First-principles data

Calculations on Y2AlInI8 [P-1] with LDA yield a computed bandgap of 0.70 eV.
With r2SCAN, we obtain for BeCu2GeTeSe3 [P1] a hole conductivity effective mass (directional harmonic mean) of 0.223 m0, a largest normal-mode wavenumber at the simulation cell's Brillouin-zone center of 463.9 cm⁻¹ and a mixing enthalpy with respect to I-4 BeCu2GeTe4 and I-4 BeCu2GeSe4 of 15.32 meV/atom.
Calculations on NbMo4 [R-3m] with PET-OMat-S (machine-learned potential) yield a bulk modulus K of 234 GPa.
With r2SCAN, we obtain for Ca2PbSb2 [Immm] (remark: without LO-TO splitting) a highest-frequency Γ mode without LO–TO splitting of 186 cm⁻¹.
Calculations on Al3Zr (zirconium trialuminide) [P4/mmm] with PBEsol yield an electronic DOS in a window of about ±0.2 eV centered on the Fermi energy of 0.675 states/eV per atom, a direction-averaged ωp of 5.781 eV, an ωp (basal plane) of 5.774 eV, a directionally averaged resistivity–mean free path product of 9.493 10⁻¹⁶ Ω m², a ρλ figure of merit for basal-plane transport of 9.281 10⁻¹⁶ Ω m² and a ρ0λ along c of 9.948 10⁻¹⁶ Ω m².
Calculations on Ti2Cr2C3 [C2/m] with MACE-MPA-0 (machine-learned potential) (remark: without LO-TO splitting) yield a highest-frequency Γ mode without LO–TO splitting of 685 cm⁻¹.
Calculations on NbMoSeTe3 [P3m1] with LDA yield an electronic DOS in a window of about ±0.2 eV centered on the Fermi energy of 0.597 states/eV per atom and a largest local magnetic moment (spin contribution) of 0.000 Bohr magnetons.
With SevenNet-0 (machine-learned potential), we obtain for PtS (platinum(II) sulfide) [R3m] (remark: without LO-TO splitting) a highest-frequency Γ mode without LO–TO splitting of 413 cm⁻¹.